Computed values

crystal & space group & system & functional & remark & surface energy σ [J m⁻²] & measured \\
\hline
monoclinic IrCo$_{4}$ & C2/m & (0 0 1) surface, 16.1 Å thick layer & PBE & - & 2.61 & - \\
W2MoSi6 & C222 & (001) surface, 19.7 Å film & PET-MAD-S 1.6 (machine-learned potential) & - & 1.87 & - \\
PtNiCuZn & Pmm2 & (110) surface, 8.7 Å film & PET-OMat-S (machine-learned potential) & - & 1.34 & - \\
hexagonal ZrTi$_{2}$ & P-6m2 & (11-20) surface, 7.0 Å thick layer & SevenNet-l3i5 (machine-learned potential) & - & 1.27 & - \\
rhombohedral ordered Cd$_{0.2}$Zn$_{0.8}$S & R3m & (11-20) surface, 3.8 Å thick layer & PBE & doubtful: it includes the strain energy of another functional's geometry & 0.39 & - \\
α-zirconium & - & (11-20) surface, 8.0 Å thick layer & r2SCAN & - & 1.75 & Zr (α (hcp), P63/mmc): mean surface energy 1.9 J/m² \\
In5As4Sb & I-4m2 & (100) surface, 4.4 Å film & PET-MAD-S 1.6+D3(BJ) (machine-learned potential) & - & 0.57 & - \\
TiWC & P3m1 & (11-20) surface, 7.5 Å film & PET-OMAD-S (machine-learned potential) & - & 3.57 & - \\